{"compound": "COSe", "space_group": "R3m", "system": "fixed COS cell", "method": "HSE06+D3", "computed smallest direct gap [eV]": 5.290, "polycrystalline shear modulus in the Voigt-Reuss-Hill approximation [GPa]": 4.36, "aggregate Young's modulus Y (VRH) [GPa]": 11.23, "second-order elastic constant C11 [GPa]": 12.06, "second-order elastic constant C12 [GPa]": 5.25, "second-order elastic constant C13 [GPa]": 2.51}
{"compound": "AlIn2Se3", "space_group": "P1", "system": "+3.6% [010] uniaxial strain, lateral dimensions fixed", "method": "GW (G0W0 from r²SCAN)", "computed smallest direct gap [eV]": 1.813}
{"compound": "bromine (Br)", "space_group": "Cmce", "method": "r²SCAN+D3(BJ)", "remark": "doubtful", "computed smallest direct gap [eV]": 1.672}
{"compound": "Mg2O8SrTa2", "space_group": "R3m", "system": "fixed SrMg2V2O8 cell", "method": "PBE0", "computed smallest direct gap [eV]": 5.830}
{"compound": "gold(III) chloride (AuCl3)", "space_group": "P21/c", "method": "GW (G0W0 from PBEsol)", "computed smallest direct gap [eV]": 2.928}
{"compound": "ordered In0.2Ga0.4Al0.4P", "space_group": "C2221", "method": "HSE06 hybrid DFT", "computed smallest direct gap [eV]": 2.310}
{"compound": "Ge2Sn4Se5Te", "space_group": "P3m1", "system": "+3% shear strain between [1-100] and [11-20]", "method": "r2SCAN meta-GGA", "computed smallest direct gap [eV]": 0.299}
{"compound": "ordered Hg0.375Zn0.625S0.625Se0.375", "space_group": "P3m1", "system": "+1% (0001) biaxial strain", "method": "HSE12", "computed smallest direct gap [eV]": 1.070}
{"compound": "BiO6Pb2Sc", "space_group": "Fm-3m", "system": "fixed Ba2ScBiO6 cell", "method": "HSE06 hybrid DFT", "computed smallest direct gap [eV]": 3.404}
{"compound": "chalcopyrite zinc silicon phosphide", "system": "-1.6% (110) biaxial strain", "method": "revPBE0", "computed smallest direct gap [eV]": 2.517, "experiment": "unstrained ZnSiP2 (chalcopyrite, I-42d): smallest direct gap = 2.96 eV (298 K, at Gamma)"}
{"compound": "C2CdN2S2", "space_group": "C2/c", "system": "fixed CaC2N2S2 cell", "method": "HSE06 hybrid DFT", "computed smallest direct gap [eV]": 2.850, "reciprocal of the direction-averaged inverse hole effective mass [mₑ]": 1.411}
{"compound": "Cd3Be2S5", "space_group": "Imm2", "method": "PBEsol+D3(BJ)", "computed smallest direct gap [eV]": 1.699}
{"compound": "α-tetrathiafulvalene (C6H4S4)", "space_group": "P21/c", "system": "+0.5% (001) biaxial strain", "method": "HSE06+D3(BJ)", "computed smallest direct gap [eV]": 2.217, "reciprocal of the direction-averaged inverse hole effective mass [mₑ]": 2.025}
{"compound": "bismuth sulfide (Bi2S3)", "space_group": "P21/m", "method": "DFT (PBEsol)", "computed smallest direct gap [eV]": 1.123, "experiment": "Bi2S3 (Pnma): smallest direct gap = 1.7 eV (electrodeposited film)"}
{"compound": "ordered In0.5Ga0.5S", "space_group": "P3m1", "system": "fixed InGaSe2 cell", "method": "r²SCAN+D3(BJ)", "computed smallest direct gap [eV]": 0.982}
{"compound": "SbP3", "space_group": "R3", "method": "HSE06 hybrid DFT", "computed smallest direct gap [eV]": 1.461, "median optical transition energy [eV]": 3.163}